Calculated properties

ωB97X-D3(BJ) predicts that the reactant complex of the gas-phase ligand exchange InCl3 + BBr3 → InBrCl2 + BBr2Cl (singlet) has a B–Cl separation for the bond created by the reaction of 4.28 Å and a Mayer bond order of the B–Cl bond formed in the reaction of 0.00.